First-principles data

r²SCAN+rVV10 and r²SCAN gives Sb₂Te₂Se (R3m, rhombohedral) a strongest infrared line of 57 cm-1, a strongest infrared line's intensity of 3403 km/mol, a total infrared intensity of 4760 km/mol and a highest polar longitudinal frequency of 182 cm-1. r²SCAN+rVV10 and r²SCAN predicts that Zn3BeTe4 (I-42m) has a strongest infrared line of 421 cm-1, a strongest infrared line's intensity of 598 km/mol, a total infrared intensity of 1601 km/mol and a highest polar longitudinal frequency of 448 cm-1. r²SCAN+rVV10 and r²SCAN predicts that CuAlP₂Se₆ (R3, rhombohedral) has a strongest infrared line of 250 cm-1, a strongest infrared line's intensity of 1228 km/mol, a total infrared intensity of 2120 km/mol and a highest polar longitudinal frequency of 486 cm-1. In experiments on CaO (Fm-3m), the zone-centre LO phonon is 585 cm⁻¹. r²SCAN gives CsCl-type calcia a strongest infrared line of 153 cm-1, a strongest infrared line's intensity of 1612 km/mol, a total infrared intensity of 1612 km/mol and a highest polar longitudinal frequency of 540 cm-1. r²SCAN predicts that Pr₃Si₂O₇Cl₃ (P2₁, monoclinic) has a strongest infrared line of 925 cm-1, a strongest infrared line's intensity of 982 km/mol, a total infrared intensity of 10031 km/mol and a highest polar longitudinal frequency of 1087 cm-1. r²SCAN and HSE06 predicts that Cu₃Nb₂O₈ (P1̄, triclinic) has a strongest infrared line of 530 cm-1, a strongest infrared line's intensity of 3115 km/mol, a total infrared intensity of 13785 km/mol and a highest polar longitudinal frequency of 865 cm-1. r²SCAN gives Ba₁₀(PO₄)₆S (P3̄, trigonal) a strongest infrared line of 992 cm-1, a strongest infrared line's intensity of 7098 km/mol, a total infrared intensity of 24842 km/mol and a highest polar longitudinal frequency of 1082 cm-1. r²SCAN predicts that SrMg₃SnN₄ (Cm, monoclinic) has a strongest infrared line of 608 cm-1, a strongest infrared line's intensity of 1167 km/mol, a total infrared intensity of 7921 km/mol and a highest polar longitudinal frequency of 732 cm-1. r²SCAN predicts that Ba3Ir(CN)3 (P63/m) has a strongest infrared line of 1717 cm-1, a strongest infrared line's intensity of 7929 km/mol, a total infrared intensity of 10838 km/mol and a highest polar longitudinal frequency of 1763 cm-1. r²SCAN+rVV10 and r²SCAN predicts that PbIF (P4/nmm) has a strongest infrared line of 151 cm-1, a strongest infrared line's intensity of 369 km/mol, a total infrared intensity of 955 km/mol and a highest polar longitudinal frequency of 334 cm-1. r²SCAN+rVV10 and HSE06 predicts that Ag(O₂)₂F (C2/m, monoclinic) has a strongest infrared line of 563 cm-1, a strongest infrared line's intensity of 133 km/mol, a total infrared intensity of 197 km/mol and a highest polar longitudinal frequency of 1488 cm-1. r²SCAN+rVV10 and r²SCAN gives Ba₃P₄ (Fdd2, orthorhombic) a strongest infrared line of 163 cm-1, a strongest infrared line's intensity of 366 km/mol, a total infrared intensity of 2317 km/mol and a highest polar longitudinal frequency of 406 cm-1. r²SCAN+U and HSE06 predicts that NaBaFe2F9 (P21/c) has a strongest infrared line of 483 cm-1, a strongest infrared line's intensity of 529 km/mol, a total infrared intensity of 3698 km/mol and a highest polar longitudinal frequency of 602 cm-1. r²SCAN predicts that sodium monophosphide (NaP) (P2₁2₁2₁, orthorhombic) has a strongest infrared line of 181 cm-1, a strongest infrared line's intensity of 61.3 km/mol, a total infrared intensity of 301 km/mol and a highest polar longitudinal frequency of 397 cm-1. r²SCAN predicts that Sr2Bi2O5 (Pnma) has a strongest infrared line of 522 cm-1, a strongest infrared line's intensity of 1626 km/mol, a total infrared intensity of 5554 km/mol and a highest polar longitudinal frequency of 668 cm-1. r²SCAN+rVV10 and r²SCAN gives KPrS₂ (R3̄m, rhombohedral) a strongest infrared line of 174 cm-1, a strongest infrared line's intensity of 1236 km/mol, a total infrared intensity of 1556 km/mol and a highest polar longitudinal frequency of 295 cm-1. r²SCAN predicts that BiGeSbO₆ (P3̄1c, trigonal) has a strongest infrared line of 388 cm-1, a strongest infrared line's intensity of 2685 km/mol, a total infrared intensity of 8730 km/mol and a highest polar longitudinal frequency of 701 cm-1. r²SCAN and HSE06 gives Ba₂ScRuO₆ (Fm3̄m, cubic) a strongest infrared line of 258 cm-1, a strongest infrared line's intensity of 8478 km/mol, a total infrared intensity of 15488 km/mol and a highest polar longitudinal frequency of 717 cm-1. r²SCAN predicts that ZrNF (R-3m) has a strongest infrared line of 536 cm-1, a strongest infrared line's intensity of 1813 km/mol, a total infrared intensity of 3286 km/mol and a highest polar longitudinal frequency of 742 cm-1. r²SCAN gives BaNiC₂ (Amm2, orthorhombic) a strongest infrared line of 146 cm-1, a strongest infrared line's intensity of 254 km/mol, a total infrared intensity of 785 km/mol and a highest polar longitudinal frequency of 1526 cm-1. r²SCAN predicts that KNa₂GaO₃ (Pnma, orthorhombic) has a strongest infrared line of 643 cm-1, a strongest infrared line's intensity of 444 km/mol, a total infrared intensity of 2703 km/mol and a highest polar longitudinal frequency of 761 cm-1. r²SCAN+rVV10 and r²SCAN gives Ca₂LaAgSe₄ (P2/m, monoclinic) a strongest infrared line of 178 cm-1, a strongest infrared line's intensity of 564 km/mol, a total infrared intensity of 2311 km/mol and a highest polar longitudinal frequency of 266 cm-1. r²SCAN predicts that calcium hydrogen difluoride (Ca(HF₂)₂) (Fddd, orthorhombic) has a strongest infrared line of 1406 cm-1, a strongest infrared line's intensity of 5819 km/mol, a total infrared intensity of 11062 km/mol and a highest polar longitudinal frequency of 2002 cm-1. r²SCAN gives tantalum(V) oxide (Ta₂O₅) (Pmmn, orthorhombic) a strongest infrared line of 595 cm-1, a strongest infrared line's intensity of 3619 km/mol, a total infrared intensity of 14907 km/mol and a highest polar longitudinal frequency of 1007 cm-1.